When the reaction H2O* → OH* + H* on Mo(321) is calculated with rev-vdW-DF2, the transition-state O–H bond length for the bond being broken is 1.29 angstrom, the absolute value of the transition-state imaginary frequency, frozen slab is 1389 1/cm, the net Bader charge of the adsorbate at the transition state is -0.44 e and the ΔE$_{ZPE}$‡ for the forward reaction is -0.20 eV.